DFT results

formula, symmetry, functional, remark, alloy formation enthalpy from the Cm parent compounds Cd6S5Se and Cd6S5Te [meV per atom]
triclinic Cd12S10TeSe, "P1, No. 1", MS2, doubtful: it includes the strain energy of another functional's geometry, 0.016